DFT results

the gas-phase protolysis AlCl2F + HCl → AlCl3 + HF was studied in ωB97X-D3(BJ), where its Al-Cl distance (new bond, first product) equals 2.07 Å, its MBO(Al–Cl) for the new bond in the first product equals 1.27, its Hirshfeld stockholder charge on the first product's aluminum atom equals 0.54 e, its new H–F bond length in the second product equals 0.93 Å and its Mayer bond order (MBO) of the newly formed H–F bond in the second product equals 0.97.